Calculated properties

adlayer of acac on Ru(10-15), 1.35 nm² cell, acac: acetylacetonate / rev-vdW-DF2 (remark: not checked against measurements; lies above a mixture of thinner and denser layers in rev-vdW-DF2) / mean formation energy per adsorbate (3.7 per nm², against CH4(g), H2O(g) and H2(g)) 3.96 eV
adlayer of atomic H on Al/Cu-terminated θ-CuAl2(101), 1.41 nm² surface supercell / RPBE//rev-vdW-DF2 (remark: not checked against measurements; lies above a mixture of thinner and denser layers in rev-vdW-DF2) / mean formation energy per adsorbate (8.5 per nm², against H2(g)) -0.03 eV
an adlayer of atomic O on Si-terminated C54-TiSi2(111), 1.36 nm² cell / optB88-vdW//rev-vdW-DF2 (remark: not checked against measurements; the surface itself rearranges; at best metastable in rev-vdW-DF2; may be far too high, as forms that rebuild the surface were set aside) / mean formation energy per adsorbate (18.4 per nm², against O2(g)) -3.71 eV
an adlayer of atomic Si on W(110), 1.14 nm² cell / optB88-vdW//rev-vdW-DF2 / mean formation energy per adsorbate (0.9 per nm², against SiH4(g) and H2(g)) -1.16 eV / mean formation energy per adsorbate (2.6 per nm², against SiH4(g) and H2(g)) -1.22 eV / mean formation energy per adsorbate (5.3 per nm², against SiH4(g) and H2(g)) -1.14 eV / mean formation energy per adsorbate (10.5 per nm², against SiH4(g) and H2(g)) -0.96 eV / mean formation energy per adsorbate (14.1 per nm², against SiH4(g) and H2(g)) -0.83 eV / mean formation energy per adsorbate (16.7 per nm², against SiH4(g) and H2(g)) -0.69 eV
F adatom overlayer on Mo(321), 1.11 nm² surface supercell / rev-vdW-DF2 / mean formation energy per adsorbate (17.1 per nm², against F2(g)) -3.82 eV / mean formation energy per adsorbate (18.0 per nm², against F2(g)) -3.75 eV
SiH3 on CoSi(100) with mixed Co/Si termination, 1.17 nm² surface supercell / rev-vdW-DF2 (remark: not checked against measurements) / mean formation energy per adsorbate (0.9 per nm², against SiH4(g) and H2(g)) -1.21 eV / mean formation energy per adsorbate (1.7 per nm², against SiH4(g) and H2(g)) -1.25 eV / mean formation energy per adsorbate (3.4 per nm², against SiH4(g) and H2(g)) -1.26 eV / mean formation energy per adsorbate (4.3 per nm², against SiH4(g) and H2(g)) -1.24 eV / mean formation energy per adsorbate (5.1 per nm², against SiH4(g) and H2(g)) -1.22 eV / mean formation energy per adsorbate (6.0 per nm², against SiH4(g) and H2(g)) -1.01 eV
an adlayer of atomic H on Al/Rh-terminated RhAl(110), 1.01 nm² cell / rev-vdW-DF2 (remark: not checked against measurements) / mean formation energy per adsorbate (1.0 per nm², against H2(g)) -0.49 eV / mean formation energy per adsorbate (4.0 per nm², against H2(g)) -0.45 eV / mean formation energy per adsorbate (5.9 per nm², against H2(g)) -0.44 eV / mean formation energy per adsorbate (7.9 per nm², against H2(g)) -0.42 eV / mean formation energy per adsorbate (11.9 per nm², against H2(g)) -0.31 eV / mean formation energy per adsorbate (13.8 per nm², against H2(g)) -0.29 eV
an adlayer of NH on Si-terminated IrSi(011) (axes b < a < c), 1.57 nm² cell / rev-vdW-DF2 (remark: not checked against measurements; the surface itself rearranges; lies above a mixture of thinner and denser layers in rev-vdW-DF2) / mean formation energy per adsorbate (12.7 per nm², against NH3(g) and H2(g)) 0.40 eV / mean formation energy per adsorbate (14.0 per nm², against NH3(g) and H2(g)) 0.52 eV / mean formation energy per adsorbate (14.6 per nm², against NH3(g) and H2(g)) 0.60 eV
atomic Cl adlayer on Ni/Si-terminated NiSi(111), 1.16 nm² surface supercell / rev-vdW-DF2 (remark: not checked against measurements; the surface itself rearranges; may be far too high, as forms that rebuild the surface were set aside) / mean formation energy per adsorbate (12.1 per nm², against Cl2(g)) -1.38 eV
atomic Br adlayer on Hf/N-terminated HfN(100), 1.03 nm² surface supercell / rev-vdW-DF2 (remark: not checked against measurements; the surface itself rearranges; at best metastable in rev-vdW-DF2; a forced packing, past saturation; the program warned about an electronic state) / mean formation energy per adsorbate (10.7 per nm², against Br2(g)) -1.79 eV
an adlayer of C2H5 on Co(0001), 0.85 nm² cell / optB88-vdW//rev-vdW-DF2 (remark: not checked against measurements) / mean formation energy per adsorbate (9.4 per nm², against CH4(g) and H2(g)) 1.83 eV
adlayer of SiCl on the Si-terminated (10-12) surface of NbSi2, 1.53 nm² surface supercell / rev-vdW-DF2 (remark: not checked against measurements) / mean formation energy per adsorbate (0.7 per nm², against SiH4(g), HCl(g) and H2(g)) -1.68 eV / mean formation energy per adsorbate (2.6 per nm², against SiH4(g), HCl(g) and H2(g)) -1.72 eV / mean formation energy per adsorbate (3.9 per nm², against SiH4(g), HCl(g) and H2(g)) -1.70 eV / mean formation energy per adsorbate (7.8 per nm², against SiH4(g), HCl(g) and H2(g)) -1.38 eV / mean formation energy per adsorbate (8.5 per nm², against SiH4(g), HCl(g) and H2(g)) -1.31 eV